We ran PBE with spin-orbit coupling on BiCuHgS3 (Pc, #7) and found that its Rashba coefficient of the conduction edge in PBE is 1.53 eV Å, its share of the conduction edge's spins on one axis in PBE is 60 % and its valley splitting of the valence edge in PBE is 0.000 meV.